Computed values

1. Na3ThI7 (space group Cm): r2SCAN+rVV10 ΔE_hull 67 meV/atom, E_coh per atom 3.18 eV/atom, density 4.24 g cm⁻³, formation energy E_f calculated with spin–orbit coupling (SOC) -1.359 eV/atom
2. Mg2PdBi2 (space group Ibam): r2SCAN ε″ (interband, 3 eV) 16, ε″ (interband, 5 eV) 7.1
3. Sr2ScNi9 (space group R-3m): r2SCAN net magnetization 0.22 μB per atom
4. CuMg6ZnO8 (space group P4/mmm): r2SCAN+U largest sphere-integrated spin magnetisation 0.63 μ_B